formula, space group, functional, computed direct band gap [eV]
Ta8SrO14, Pbam, HSE06, 1.11